Relaxed structures from a DFT study of B on Si's site next to interstitial K in SiO2 (P3221)

They can include metastable forms, forms that only their symmetry keeps from distorting, and reference structures, such as a clean host or a free molecule. Many lattices were held, and may come from another functional. Learned potentials proposed many of the starting structures, and made any amorphous part.

A supercell with the defect (1 B, 1 K, 96 O and 47 Si atoms), relaxed in r2SCAN:
145
Lattice="-12.2981 4.2602 0 -2.4596 -12.7805 0 7.3788 4.2602 10.8321" pbc="T T T"
Si -8.506 2.219 0.001
Si -3.597 -6.177 0.051
Si -13.36 -6.177 0.162
Si -11.35 -2.165 0.216
O -4.602 -10.353 0.522
O -7.145 -6.007 0.631
O -12.05 2.572 0.646
O -4.686 -1.843 0.653
O -7.068 2.431 0.686
O -2.255 -5.78 0.803
O -11.943 -5.92 0.946
O -7.306 -2.194 0.903
O -9.525 -7.04 0.958
O -9.964 -2.016 1.04
O -4.696 -6.707 1.117
O -2.193 -2.521 1.149
O -9.593 1.724 1.091
O -12.519 -2.7 1.164
O -4.577 1.726 1.169
O -2.142 -10.828 1.303
Si -3.683 -10.744 1.792
Si -6.127 -6.497 1.789
B -1.465 -6.427 1.8
Si -3.649 -2.302 1.8
Si -8.595 -2.21 1.841
Si -6.036 1.944 1.821
Si -11.037 1.995 1.773
Si -10.782 -6.631 1.851
O -6.628 -7.894 2.425
O -2.212 -7.626 2.394
O 0.681 -3.625 2.392
O -1.659 0.613 2.417
O -11.415 -7.931 2.542
O -8.586 -3.665 2.549
O -4.154 -3.665 2.497
O -6.532 0.557 2.473
O -3.868 -9.607 2.93
O -1.105 -5.563 2.911
O -3.572 -1.141 2.922
O 1.412 -1.15 2.941
O -10.302 -5.563 2.995
O -6.069 -5.39 2.971
O -8.502 -1.079 2.991
O -5.982 3.068 2.977
K -0.072 -8.5 3.085
Si -0.189 -4.415 3.511
Si -7.496 -8.57 3.603
Si -2.986 -8.406 3.56
Si -5.137 -4.251 3.635
Si -2.57 -0.062 3.575
Si -7.529 0.032 3.633
Si -9.998 4.257 3.631
Si -9.448 -4.356 3.698
O -6.061 -3.065 4.231
O -8.422 1.245 4.212
O 1.339 1.186 4.168
O -8.433 -7.473 4.318
O -10.468 -3.263 4.346
O -1.092 -3.34 4.328
O -3.464 1.062 4.303
O -3.902 -7.417 4.438
O 0.908 -5.04 4.548
O -1.946 -9.161 4.633
O -1.603 -0.767 4.657
O -4.08 3.581 4.732
O -6.654 -0.586 4.842
O -8.57 -4.931 4.894
O -4.275 -4.857 4.863
O -9.126 3.686 4.863
Si 1.133 2.285 5.343
Si 1.46 -6.298 5.368
Si -1.143 -2.131 5.39
Si -6.094 -1.98 5.432
Si -3.589 2.215 5.419
Si -8.51 2.305 5.43
Si -8.438 -6.411 5.528
Si -3.701 -6.219 5.504
O -2.146 -6.008 5.9
O 0.321 -1.872 6.023
O -4.614 -1.761 6.031
O 2.6 2.612 5.97
O -2.178 2.533 6.121
O -7.052 2.552 6.07
O -9.512 -1.636 6.185
O -7.057 -6.387 6.324
O 0.309 -6.833 6.378
O 0.218 1.696 6.53
O -7.233 6.041 6.472
O -7.06 -2.498 6.623
O -2.172 -2.5 6.587
O 2.821 -2.516 6.592
O -4.617 1.721 6.558
O -4.503 -6.626 6.848
Si -1.13 -6.521 7.051
Si 3.619 2.055 7.12
Si -3.635 -2.252 7.221
Si 1.342 -2.312 7.195
Si -6.05 2.022 7.226
Si -8.496 -2.22 7.306
Si -1.191 1.991 7.271
Si -5.978 -6.585 7.494
O -1.714 -7.887 7.673
O 0.907 -3.733 7.822
O 3.091 0.677 7.766
O 3.234 -7.88 7.874
O -4.189 -3.613 7.891
O -6.578 0.655 7.893
O -1.767 0.656 7.957
O -1.025 -5.426 8.238
O -3.845 4.807 8.237
O 1.336 -1.179 8.349
O -5.929 3.173 8.348
O 3.759 3.16 8.287
O -3.609 -1.132 8.387
O -1.01 3.1 8.422
O 3.934 -5.412 8.507
O -6.058 -5.344 8.534
Si -0.112 -4.294 8.937
Si -0.062 4.296 8.935
Si 2.244 -8.517 8.984
Si 2.252 -0.004 8.975
Si -5.038 -4.232 9.119
Si -7.435 0.027 9.113
Si -2.72 0.012 9.095
Si -5.034 4.225 9.174
O -1.019 -3.073 9.477
O 1.288 -7.368 9.591
O 1.297 1.114 9.645
O -5.994 5.435 9.646
O -1.004 5.38 9.66
O 3.945 -3.101 9.783
O -3.69 1.089 9.793
O -5.869 -3.101 9.908
O 1.029 3.732 9.982
O 3.238 -0.601 10.099
O -4.022 -4.895 10.182
O 0.71 -4.897 10.191
O -1.786 -0.66 10.236
O -6.425 -0.583 10.221
O 5.589 3.629 10.176
O -4.326 3.547 10.443
Si -1.157 -2.059 10.725
Si 1.285 2.322 10.719
Si 1.28 -6.284 10.787
Si 6.179 2.274 10.825
